First-principles data

[SOGGA] TiCo4Ni4 (space group I4/mmm) (remark: doubtful: it includes the strain energy of another functional's geometry): ΔE_mix vs. I4/mmm TiNi₈ and I4/mmm TiCo₈ = 18.74 meV atom⁻¹